Computed values

We ran r²SCAN+U shifted to the HSE06 gap on Sr3LaMn2Ti2O12 (P1) and found that its n(0) is 2.36, its electronic dielectric constant is 5.57, its refractive index at 589 nm is 2.67, its birefringence Δn at long wavelengths is 0.206, its birefringence at a wavelength of 589 nm is 0.691 and its direct absorption onset at α = 1 μm⁻¹ is 2.19 eV.
We ran r2SCAN on NiRuIn2 (P4/mmm, tetragonal) (remark: metallic, and in good metals electrons carry most of the heat) and found that its B/G is 2.51, its longitudinal acoustic velocity is 4.90 km/s, its transverse elastic wave velocity v_t is 2.50 km/s, its average acoustic velocity is 2.80 km/s, its Debye characteristic temperature is 332 K and its glass limit of κ_lat is 0.87 W/mK.
When InGa2NpCl6 (R3) is calculated with r²SCAN+rVV10 shifted to the HSE06 gap, the direct absorption onset at α = 1 μm⁻¹ is 3.42 eV, the calculated offset of the absorption onset above the band gap is 0.10 eV, the direct absorption onset at α = 10 μm⁻¹ is 4.52 eV, the coefficient of direct absorption for 589 nm light is 0.00 per μm and the maximum theoretical PV efficiency for a 0.5-micrometer-thick absorber (direct absorption only) is 0.9 %.
We ran r2SCAN on BaIn2Sn9 (R-3m, rhombohedral) and found that its density is 6.48 g/cm3.